ordered WS1.25Te0.75 (Cm) was studied in PET-OMat-S (machine-learned potential) (remark: doubtful: it includes the strain energy of another functional's geometry), where its heat of formation equals -0.50 eV atom⁻¹.
Sb4Se3Te3 (Pm) was studied in MACE-MPA-0+D3(BJ) (machine-learned potential) (remark: without LO-TO splitting), where its highest Γ-point phonon frequency equals 189 cm^-1.
Within PBE+D3(BJ), an ultrathin sheet of InS (R3m) (4-layer-thick film) (remark: doubtful) is found to have an EA of 4.84 eV.
When the (110) surface of AsGa (F-43m) is measured, the electron affinity is 4.07 eV (single crystal, (110) face, photoelectric threshold minus gap). Within HSE06@PBE, the cubic AsGa (110) surface (8.2 Å slab) is found to have an EA of 3.61 eV.
Within DFT-PBE, the Al4Ni (001) surface (I4/m) (3.9 Å slab) is found to have an average distance from each atom to its closest neighbor of 2.543 Å, a vertical distance between the film's topmost and bottommost nuclei of 2.127 Å and a minimum nearest-neighbour distance of 2.543 Å.
NiCu5 (C2/m) was studied in DFT (r2SCAN), where its near-Fermi-level density of states (DOS, window half-width ≈ 0.2 eV) equals 0.396 states/eV per atom.
the ordered CsBr0.5Cl0.5 (11-20) surface (R-3m) (5.0 Å slab) was studied in DFT-PBEsol, where its ionization potential (IP) equals 5.55 eV.
Within PBE+D3, the In2NP (11-20) surface (P3m1) (3.9 Å slab) (remark: doubtful: it includes the strain energy of another functional's geometry) is found to have an E_surf of 0.54 J/m².
ordered CdSe0.75S0.25 (P-43m) was studied in DFT-PBEsol, where its mass per unit volume equals 5.456 g/cm³, its average distance from each atom to its closest neighbor equals 2.577 Å, its a-axis lattice constant equals 6.025 Å, its average distance between S and its 4 nearest neighbours equals 2.545 Å and its average distance between Se and its 4 nearest neighbours equals 2.631 Å.
the β-Ge3N4 (0001) surface (7.8 Å slab) was studied in DFT-PBEsol, where its ionization potential (IP) equals 5.97 eV.
A substitutional indium impurity at the silicon site in B2Mo5Si (Fmmm) (1/4 substitution) was studied in PET-OMat-S (machine-learned potential), where its substitutional energy equals 3.35 eV.
Ge3Pd2Pt4 (Amm2) was studied in DFT-PBEsol, where its near-Fermi-level density of states (DOS, window half-width ≈ 0.4 eV) equals 0.227 states/eV per atom.